First-principles data

1. AuCu3In in Imma, (001) surface, 12.7 Å film: r²SCAN mean nearest-neighbor separation 2.531 Å, separation of the film's two opposite outermost atomic planes 11.07 Å, minimum interatomic distance 2.426 Å
2. Fr2Pd3Te4 (francium palladium telluride) in Fmmm, (110) facet, film thickness 11.9 Å: r²SCAN mean nearest-neighbor separation 2.897 Å, separation of the film's two opposite outermost atomic planes 11.00 Å, minimum interatomic distance 2.519 Å
3. Pd2Ni in Immm, (001) surface, 12.2 Å film: r²SCAN mean nearest-neighbor separation 2.621 Å, separation of the film's two opposite outermost atomic planes 10.88 Å, minimum interatomic distance 2.612 Å
4. intermetallic WIr3Co2, (110)-cut slab, ~8 Å thick, indexed on the ordered crystal's axes, outermost Co replaced by Cu: GGA-PBEsol mean nearest-neighbor separation 2.535 Å, separation of the outermost nuclei along the surface normal 6.537 Å, distance from a substituent to the closest unsubstituted atom of the slab 2.480 Å
5. TiVC2 (titanium vanadium carbide), (11-20)-cut slab, ~7 Å thick, indexed on the ordered crystal's axes, outermost V replaced by Ta: GGA-PBEsol mean nearest-neighbor separation 1.951 Å, separation of the outermost nuclei along the surface normal 6.207 Å, distance from a substituent to the closest unsubstituted atom of the slab 2.117 Å
6. intermetallic SrYZn2Ga2(11-20) slab in P-3m1, film thickness 8.9 Å: r²SCAN mean nearest-neighbor separation 2.719 Å, separation of the film's two opposite outermost atomic planes 7.232 Å, minimum interatomic distance 2.499 Å
7. ZrRhAs (zirconium rhodium arsenide) in F-43m, (110) facet, film thickness 4.3 Å: r²SCAN mean nearest-neighbor separation 2.482 Å, separation of the film's two opposite outermost atomic planes 2.209 Å, minimum interatomic distance 2.435 Å
8. Au3In5Sb in Imm2, (010) surface, 20.9 Å film: r²SCAN mean nearest-neighbor separation 2.843 Å, separation of the film's two opposite outermost atomic planes 19.42 Å, minimum interatomic distance 2.793 Å
9. intermetallic Ti4VBi2(101) slab in I4/mcm, film thickness 11.4 Å: GGA-PBEsol mean nearest-neighbor separation 2.586 Å, separation of the film's two opposite outermost atomic planes 10.18 Å, minimum interatomic distance 2.288 Å
10. RbNa2NiO2 (rubidium sodium nickel oxide) in I4/mmm, (100) facet, film thickness 6.9 Å: r²SCAN mean nearest-neighbor separation 2.154 Å, separation of the film's two opposite outermost atomic planes 4.872 Å, minimum interatomic distance 1.757 Å
11. intermetallic PdAuAgCu(110) slab in P4mm, film thickness 6.1 Å: r²SCAN mean nearest-neighbor separation 2.628 Å, separation of the film's two opposite outermost atomic planes 4.203 Å, minimum interatomic distance 2.523 Å
12. intermetallic TaV4Ga3(100) slab in Immm, film thickness 8.5 Å: r²SCAN mean nearest-neighbor separation 2.541 Å, separation of the film's two opposite outermost atomic planes 7.270 Å, minimum interatomic distance 2.279 Å